Computed values

SrLaCuS3 [Pnma] / DD-RSH-CAM with spin-orbit coupling / calculated excess of the least direct gap over the band gap by DD-RSH-CAM: 0.00 eV